Task: estimate the HSE06 (partly with r2SCAN force constants) + T-matrix and Boltzmann transport result for Au incorporated on the Si sublattice (Au_Si) in β-Si3N4 [P63/m] (off-centre Au configuration, q = -3, n_def = 1 × 10^20 cm^-3, phonon–electron scattering omitted) (remark: the same calculation in r2SCAN missed its lab check on dopants that give free carriers; this method makes the pure crystal's conductivity far too high).
Answer: average phonon-defect scattering rate at 2 THz due to the mass difference only 8.0 ns⁻¹, average phonon-defect scattering rate at 3 THz due to the mass difference only 120 ns⁻¹, average phonon-defect scattering rate at 4 THz due to the mass difference only 450 ns⁻¹, average phonon-defect scattering rate at 6 THz due to the mass difference only 140 ns⁻¹, average phonon-defect scattering rate at 8 THz due to the mass difference only 82 ns⁻¹ and average phonon-defect scattering rate at 12 THz due to the mass difference only 72 ns⁻¹

Q: What does PBEsol (partly with r2SCAN force constants) + T-matrix and Boltzmann transport give for Fe incorporated on the C sublattice (Fe_C) in zinc-blende SiC (charge state +2, 2 unpaired electrons, off-site Fe resembling a vacancy-interstitial pair, free-carrier scattering neglected, defect concentration 1 × 10²⁰ cm⁻³) (remark: the same calculation in r2SCAN missed its lab check on dopants that give free carriers; leaves out scattering by the defect's spin or reorientation; from a small supercell, whose images affect the defect strongly; rough, as it relaxed to another structure than r2SCAN's; that move may be an artifact of one k-point; rough, as its distortion may be an artifact of one k-point; sensitive to a small gap between the defect's levels)?
A: The average phonon-defect scattering rate at 2 THz due to the mass difference only is 0.21 ns⁻¹, the average phonon-defect scattering rate at 3 THz due to the mass difference only is 1.3 ns⁻¹, the average phonon-defect scattering rate at 4 THz due to the mass difference only is 5.8 ns⁻¹, the average phonon-defect scattering rate at 6 THz due to the mass difference only is 82 ns⁻¹, the average phonon-defect scattering rate at 8 THz due to the mass difference only is 94 ns⁻¹ and the average phonon-defect scattering rate at 12 THz due to the mass difference only is 48 ns⁻¹.

Task: estimate the HSE06 (partly with r2SCAN force constants) + T-matrix and Boltzmann transport result for Nb incorporated on the Zn sublattice (Nb_Zn) in ZnO (q = +3, n_def = 1 × 10²⁰ cm⁻³, no scattering by free carriers) (remark: the same calculation in r2SCAN missed its lab check on dopants that give free carriers; the change in the bonds probably reaches beyond the atoms calculated; the longest shear waves are probably too slow).
Answer: average phonon-defect scattering rate at 0.5 THz due to the mass difference only 0.0020 ns⁻¹ and average phonon-defect scattering rate at 1 THz due to the mass difference only 0.031 ns⁻¹

Task: estimate the HSE06 (partly with r2SCAN force constants) + T-matrix and Boltzmann transport result for B incorporated on the Ga sublattice (B_Ga) in GaN (charge q = 0, n_def = 1×10²⁰ cm⁻³) (remark: the same calculation in r2SCAN missed its lab check; from a small supercell, whose images affect the defect strongly).
Answer: average phonon-defect scattering rate at 1 THz due to the mass difference only 0.029 ns⁻¹, average phonon-defect scattering rate at 1.5 THz due to the mass difference only 0.14 ns⁻¹, average phonon-defect scattering rate at 2 THz due to the mass difference only 0.43 ns⁻¹, average phonon-defect scattering rate at 3 THz due to the mass difference only 2.0 ns⁻¹, average phonon-defect scattering rate at 4 THz due to the mass difference only 6.1 ns⁻¹ and average phonon-defect scattering rate at 6 THz due to the mass difference only 41 ns⁻¹

Task: estimate the PBEsol (partly with r2SCAN force constants) + T-matrix and Boltzmann transport result for F incorporated on the O sublattice (F_O) in monoclinic Ga2O3 (1 × 10²⁰ defects per cm³ in charge state +1, on the three-coordinate oxygen site next to two octahedrally coordinated gallium atoms, excluding scattering by free carriers) (remark: the same calculation in r2SCAN missed its lab check on dopants that give free carriers).
Answer: average phonon-defect scattering rate at 1.5 THz due to the mass difference only 0.00079 ns⁻¹, average phonon-defect scattering rate at 2 THz due to the mass difference only 0.0029 ns⁻¹, average phonon-defect scattering rate at 3 THz due to the mass difference only 0.0096 ns⁻¹, average phonon-defect scattering rate at 4 THz due to the mass difference only 0.089 ns⁻¹ and average phonon-defect scattering rate at 6 THz due to the mass difference only 0.44 ns⁻¹

Q: What does r2SCAN + T-matrix and Boltzmann transport give for B incorporated on the N sublattice (B_N) in AlN (q = +4, B relaxed into a vacancy–B_i-like complex, phonon–electron scattering omitted, n_def = 1 × 10^20 cm^-3) (remark: this method missed its lab check on dopants that give free carriers)?
A: The average phonon-defect scattering rate at 2 THz due to the mass difference only is 0.0015 ns⁻¹, the average phonon-defect scattering rate at 3 THz due to the mass difference only is 0.0076 ns⁻¹, the average phonon-defect scattering rate at 4 THz due to the mass difference only is 0.024 ns⁻¹, the average phonon-defect scattering rate at 6 THz due to the mass difference only is 0.13 ns⁻¹, the average phonon-defect scattering rate at 8 THz due to the mass difference only is 0.63 ns⁻¹ and the average phonon-defect scattering rate at 12 THz due to the mass difference only is 0.42 ns⁻¹.

Task: estimate the PBEsol (partly with r2SCAN force constants) + T-matrix and Boltzmann transport result for Si incorporated on the Ga sublattice (Si_Ga) in ZnInGaO4 [R3m] (ordered host, 1×10²⁰ defects per cm³ in charge state +1, excluding free-carrier scattering) (remark: the same calculation in r2SCAN missed its lab check on dopants that give free carriers; the real, disordered material conducts heat much less well).
Answer: average phonon-defect scattering rate at 0.5 THz due to the mass difference only 0.0022 ns⁻¹, average phonon-defect scattering rate at 1 THz due to the mass difference only 0.033 ns⁻¹, average phonon-defect scattering rate at 1.5 THz due to the mass difference only 0.17 ns⁻¹, average phonon-defect scattering rate at 2 THz due to the mass difference only 0.46 ns⁻¹, average phonon-defect scattering rate at 3 THz due to the mass difference only 1.0 ns⁻¹ and average phonon-defect scattering rate at 4 THz due to the mass difference only 4.1 ns⁻¹

Task: estimate the r2SCAN + T-matrix and Boltzmann transport result for N at a substitutional site (N_C) in diamond (C) (q = +1, n_def = 1 × 10²⁰ cm⁻³, no scattering by free carriers) (remark: this method missed its lab check on dopants that give free carriers).
Answer: average phonon-defect scattering rate at 4 THz due to the mass difference only 0.0012 ns⁻¹, average phonon-defect scattering rate at 6 THz due to the mass difference only 0.0063 ns⁻¹, average phonon-defect scattering rate at 8 THz due to the mass difference only 0.022 ns⁻¹, average phonon-defect scattering rate at 12 THz due to the mass difference only 0.14 ns⁻¹, average phonon-defect scattering rate at 16 THz due to the mass difference only 0.82 ns⁻¹ and average phonon-defect scattering rate at 24 THz due to the mass difference only 2.8 ns⁻¹

Task: estimate the r2SCAN + T-matrix and Boltzmann transport result for Hf incorporated on the In sublattice (Hf_In) in InP (q = +1, n_def = 1 × 10²⁰ cm⁻³, no scattering by free carriers) (remark: this method missed its lab check on dopants that give free carriers).
Answer: average phonon-defect scattering rate at 0.5 THz due to the mass difference only 0.017 ns⁻¹, average phonon-defect scattering rate at 1 THz due to the mass difference only 0.50 ns⁻¹, average phonon-defect scattering rate at 1.5 THz due to the mass difference only 11 ns⁻¹, average phonon-defect scattering rate at 2 THz due to the mass difference only 19 ns⁻¹ and average phonon-defect scattering rate at 3 THz due to the mass difference only 10 ns⁻¹

Task: estimate the HSE06 (partly with r2SCAN force constants) + T-matrix and Boltzmann transport result for Mg on Ga's site in zinc-blende GaAs [F-43m] (charge -1, no free-carrier scattering, 1e20 defects/cm³) (remark: the same calculation in r2SCAN missed its lab check on dopants that give free carriers).
Answer: average phonon-defect scattering rate at 0.5 THz due to the mass difference only 0.0043 ns⁻¹, average phonon-defect scattering rate at 1 THz due to the mass difference only 0.077 ns⁻¹, average phonon-defect scattering rate at 1.5 THz due to the mass difference only 0.49 ns⁻¹, average phonon-defect scattering rate at 2 THz due to the mass difference only 2.9 ns⁻¹, average phonon-defect scattering rate at 3 THz due to the mass difference only 24 ns⁻¹ and average phonon-defect scattering rate at 4 THz due to the mass difference only 5.6 ns⁻¹

Task: estimate the r2SCAN + T-matrix and Boltzmann transport result for Si on Sn's site in rutile SnO2 [P42/mnm] (neutral, 1e20 defects/cm³) (remark: this method missed its lab check).
Answer: average phonon-defect scattering rate at 1.5 THz due to the mass difference only 0.42 ns⁻¹, average phonon-defect scattering rate at 2 THz due to the mass difference only 1.3 ns⁻¹, average phonon-defect scattering rate at 3 THz due to the mass difference only 7.4 ns⁻¹, average phonon-defect scattering rate at 4 THz due to the mass difference only 27 ns⁻¹, average phonon-defect scattering rate at 6 THz due to the mass difference only 58 ns⁻¹ and average phonon-defect scattering rate at 8 THz due to the mass difference only 39 ns⁻¹

Task: estimate the r2SCAN + T-matrix and Boltzmann transport result for Mg at a substitutional site (Mg_Ge) in Ge (q = -2, n_def = 1 × 10²⁰ cm⁻³, no scattering by free carriers) (remark: this method missed its lab check on dopants that give free carriers).
Answer: average phonon-defect scattering rate at 0.5 THz due to the mass difference only 0.0047 ns⁻¹, average phonon-defect scattering rate at 1 THz due to the mass difference only 0.079 ns⁻¹, average phonon-defect scattering rate at 1.5 THz due to the mass difference only 0.46 ns⁻¹, average phonon-defect scattering rate at 2 THz due to the mass difference only 2.9 ns⁻¹, average phonon-defect scattering rate at 3 THz due to the mass difference only 18 ns⁻¹ and average phonon-defect scattering rate at 4 THz due to the mass difference only 21 ns⁻¹

Q: What does r2SCAN + T-matrix and Boltzmann transport give for Co incorporated on the B sublattice (Co_B) in BN [F-43m] (charge state -1, 3 unpaired electrons, free-carrier scattering neglected, defect concentration 1 × 10²⁰ cm⁻³) (remark: this method missed its lab check on dopants that give free carriers; leaves out scattering by the defect's spin or reorientation)?
A: The average phonon-defect scattering rate at 3 THz due to the mass difference only is 0.40 ns⁻¹, the average phonon-defect scattering rate at 4 THz due to the mass difference only is 1.5 ns⁻¹, the average phonon-defect scattering rate at 6 THz due to the mass difference only is 15 ns⁻¹, the average phonon-defect scattering rate at 8 THz due to the mass difference only is 160 ns⁻¹, the average phonon-defect scattering rate at 12 THz due to the mass difference only is 140 ns⁻¹ and the average phonon-defect scattering rate at 16 THz due to the mass difference only is 68 ns⁻¹.

Task: estimate the HSE06 (partly with r2SCAN force constants) + T-matrix and Boltzmann transport result for Sc incorporated on the Al sublattice (Sc_Al) in alpha-Al2O3 [R-3c] (charge q = 0, n_def = 1×10²⁰ cm⁻³) (remark: the same calculation in r2SCAN missed its lab check).
Answer: average phonon-defect scattering rate at 2 THz due to the mass difference only 0.035 ns⁻¹, average phonon-defect scattering rate at 3 THz due to the mass difference only 0.21 ns⁻¹, average phonon-defect scattering rate at 4 THz due to the mass difference only 0.83 ns⁻¹, average phonon-defect scattering rate at 6 THz due to the mass difference only 11 ns⁻¹, average phonon-defect scattering rate at 8 THz due to the mass difference only 40 ns⁻¹ and average phonon-defect scattering rate at 12 THz due to the mass difference only 23 ns⁻¹

Task: estimate the r2SCAN + T-matrix and Boltzmann transport result for H at a substitutional site (H_Si) in Si (q = +1, H relaxed into a vacancy–H_i-like complex, phonon–electron scattering omitted, n_def = 1 × 10^20 cm^-3) (remark: this method missed its lab check on dopants that give free carriers; rough, as an atom is too loosely held to be harmonic).
Answer: average phonon-defect scattering rate at 1 THz due to the mass difference only 0.023 ns⁻¹, average phonon-defect scattering rate at 1.5 THz due to the mass difference only 0.12 ns⁻¹, average phonon-defect scattering rate at 2 THz due to the mass difference only 0.38 ns⁻¹, average phonon-defect scattering rate at 3 THz due to the mass difference only 2.2 ns⁻¹, average phonon-defect scattering rate at 4 THz due to the mass difference only 11 ns⁻¹ and average phonon-defect scattering rate at 6 THz due to the mass difference only 55 ns⁻¹

Q: What does r2SCAN + T-matrix and Boltzmann transport give for Al incorporated on the Ga sublattice (Al_Ga) in GaSb (charge q = 0, n_def = 1×10²⁰ cm⁻³) (remark: this method missed its lab check)?
A: The average phonon-defect scattering rate at 0.5 THz due to the mass difference only is 0.0070 ns⁻¹, the average phonon-defect scattering rate at 1 THz due to the mass difference only is 0.14 ns⁻¹, the average phonon-defect scattering rate at 1.5 THz due to the mass difference only is 1.9 ns⁻¹, the average phonon-defect scattering rate at 2 THz due to the mass difference only is 9.3 ns⁻¹ and the average phonon-defect scattering rate at 3 THz due to the mass difference only is 1.4 ns⁻¹.